Calculated properties

compound	symmetry	case	functional	remark	result
triclinic Ir₂Ca₃Sr₂	P-1	-	PET-MAD-S 1.6 (machine-learned potential)	-	atomic volume 29.2 A^3/atom
MgZrSb	P4/nmm	-	DFT-PBEsol	-	lowest ω_opt(Γ) (< 0 if imaginary) 92.53 cm-1
full-Heusler AuBa₂Sb	-	neutral antisite gold on the antimony sublattice, periodic cell with 32 atoms	GAM	doubtful	total spin moment ms of the cell 2 Bohr magnetons
tetragonal Al₅PtTi	P4/mmm	aluminum-site germanium (12-fold site), 1-in-20 replacement	PET-OMat-S (machine-learned potential)	-	ΔE_sub 0.63 eV
monoclinic Ga₂PdLaGe	C2	-	SevenNet-0 (machine-learned potential)	-	atomic volume 20.1 A^3/atom
orthorhombic CuLaCaSe₂Te	Cmcm	tellurium-site arsenic, 1-in-6 replacement	hybrid DFT (HSE06)	doubtful: it includes the strain energy of another functional's geometry	ΔE_sub 1.69 eV
ilmenite-type SnZnO₃	-	tin-site tellurium, 1-in-8 replacement	DFT-PBEsol	-	ΔE_sub 2.76 eV
monoclinic InKP₂S₇	C2	phosphorus-site germanium, 1-in-6 replacement	DFT-PBEsol	-	ΔE_sub 0.88 eV
Ca4Co4B3C	I4mm	-	DFT (LDA)	doubtful: it includes the strain energy of another functional's geometry	mixing energy relative to CaCoC and CaCoB in the P4/nmm structure 0.891 meV per atom
tetragonal CuMgBa₄Ge₄O₁₄	P-4	-	MACE-MPA-0 (machine-learned potential)	-	polycrystalline shear wave velocity 2.592 km/s; Debye temperature from elastic constants 335.7 K
triclinic Nb₅Ta₂HfN₈	P1	-	HSEsol	-	density of electronic states g(E) within roughly 0.4 eV on either side of the Fermi level 0.211 states/eV per atom
orthorhombic Cd₂Mg₂CsAs₃	Pmmm	cadmium-site aluminum, 1-in-8 replacement	DFT-PBEsol	doubtful	ΔE_sub 0.02 eV
tetragonal AlAg₂Pd₂	I4/mmm	(110) facet, slab thickness = 6.1 Å	HSEsol	-	electron work function 4.45 eV
orthorhombic AlGa₄La	Cmcm	(110) facet, slab thickness = 8.6 Å	r2SCAN+SOC	doubtful: it includes the strain energy of another functional's geometry	surface energy 0.60 J m-2
monoclinic WLuO₄	P2/c	(010) facet, slab thickness = 11.0 Å	DFT (r2SCAN)	-	density of electronic states g(E) within roughly 0.2 eV on either side of the Fermi level 0.476 states/eV per atom
hexagonal Ta₂Ba₄O₉	P6₃/m	barium-site calcium (site 3 of 3), 1-in-8 replacement	SOGGA11	doubtful: it includes the strain energy of another functional's geometry	ΔE_sub -0.09 eV
cubic Ni₈N	Fm-3m	(111) facet, slab thickness = 4.1 Å	HISS	doubtful: this k-mesh is coarse for a metal	electron work function 4.41 eV
tetragonal Ga₄PtRu₂	I4/mmm	-	r2SCAN-L	-	density of electronic states g(E) within roughly 0.4 eV on either side of the Fermi level 0.413 states/eV per atom
MgPd2Ag6	C2/m	(001) surface, 12.0 Å film	EAM (force field)	-	surface energy 1.27 J m-2
monoclinic Cd₄Sr₃BaSb₄Br₄	Pm	-	DFT-PBEsol	-	enthalpy of formation -1.16 eV atom⁻¹
monoclinic Bi₄Ca₄O₈I₃Br	Cm	-	MACE-MPA-0+D3(BJ) (machine-learned potential)	-	enthalpy of formation -2.15 eV atom⁻¹
rhombohedral ordered Ba₂Si₀.₅Ge₀.₅	R-3m	neutral germanium vacancy defect, supercell size: 24 atoms, reference: pure elements	PET-OMat-S (machine-learned potential)	-	formation energy 1.78 eV
hexagonal BiBaLi	P6₃/mmc	-	hybrid DFT (HSE06)	-	atomic volume 33.3 A^3/atom
monoclinic SnIn₃Au₄Sb₄	Cm	-	DFT (r2SCAN)	-	density of electronic states g(E) within roughly 0.4 eV on either side of the Fermi level 0.366 states/eV per atom